| compound | symmetry | method | result |
|---|---|---|---|
| monoclinic Rb3Ba2NpSe6 | C2/m, #12 | r2SCAN+rVV10 | ΔHf -1.76 eV per atom |
| orthorhombic Ca2Pd5Si3 | Ibam, #72 | r²SCAN | density of states at the Fermi level 0.38 per eV per atom |
| cubic Rb2KCrH6 | Fm-3m, #225 | r²SCAN | V/N 16.2 A^3/atom |
| tetragonal ScMgHf2N | P4/mmm, #123 | r²SCAN | real permittivity ε′ at 633 nm 4.0; imaginary part of the dielectric function at 633 nm 16 |
| monoclinic CsCaTiBr6 | C2, #5 | r2SCAN+U+rVV10 | fully spin-polarised energy range at the top of the valence band 1.18 eV; CBM offset between the two spin channels 0.68 eV |
| trigonal Th2CmO6 | P-3m1, #164 | r²SCAN | thorium 6d density of states at the Fermi energy per eV per thorium atom 0.010; thorium 5f density of states at the Fermi energy per eV per thorium atom 0.014; curium 6d projected DOS at the Fermi energy per eV per curium atom 0.027; curium 5f projected DOS at the Fermi energy per eV per curium atom 0.65; oxygen 2p density of states at the Fermi energy per eV per oxygen atom 0.16 |
| tetragonal Cs2CaAt2Cl2 | I4/mmm, #139 | r2SCAN shifted to the HSE06 gap+SOC | refractive index perpendicular to the c axis at 589 nm 1.88; refractive index at 589 nm for light polarized along c 1.94 |
| orthorhombic ZrGeSe3S | Cmc21, #36 | r2SCAN+rVV10 | Ge quadrupolar coupling constant CQ (absolute value) 63.3 MHz; maximum germanium nuclear quadrupole resonance (NQR) frequency 10.5 MHz; principal component of the electric field gradient at the sulfur site 19.9 ×10²¹ V/m²; (Vxx − Vyy)/Vzz at the S site 0.11; S quadrupolar coupling constant CQ (absolute value) 33.4 MHz; maximum sulfur nuclear quadrupole resonance (NQR) frequency 16.7 MHz |
| tetragonal Sc5Mg2RuIr2 | P4/mbm, #127 | r²SCAN | electronic density of states N(EF) with SO coupling 0.87 per eV per atom; cohesive energy with SOC 4.77 eV per atom |
| tetragonal Mn2NiAl3 | P4/mmm, #123 | r²SCAN | shear modulus G 78.1 GPa; Young's modulus 187 GPa; Poisson's ratio σ 0.20; mass density 5.28 g cm⁻³; inverse volume compressibility 103 GPa; universal elastic anisotropy (AU) 1.6 |
| V2CoRh | P4/mmm | r²SCAN | electron occupation of the 3d subshell per vanadium atom 3.9; mean energy of the filled vanadium 3d states measured from the Fermi level -1.96 eV; electron occupation of the 3d subshell per cobalt atom 7.7; mean energy of the filled cobalt 3d states measured from the Fermi level -2.60 eV; electron occupation of the 4d subshell per rhodium atom 8.2; mean energy of the filled rhodium 4d states measured from the Fermi level -3.25 eV |
| cubic La7Bi | Fm-3m, #225 | r²SCAN | NN La–Bi separation 3.64 Å; closest La–La contact distance 3.64 Å |